{"formula": "Ti6Ta2Mo", "sg": "P-3", "xc": "r2SCAN", "D(E) averaged from about 0.2 eV below to about 0.2 eV above E_F [states/eV per atom]": 0.932}